Simulation summary

Nb2Pd3Se8 (Pbam), Ce on Pd's site, site 4g at 0.14 0.28 0
functional: DD-RSH-CAM
remark: further charges may be stable
transition level above valence band (+1/0): 0.71 eV
transition level below conduction band (+1/0): 0.29 eV

YMn₂Si₂ (I4/mmm), (103) slab, terminated by Mn over Si
functional: r2SCAN meta-GGA
tensile surface stress averaged over directions: -0.6 N/m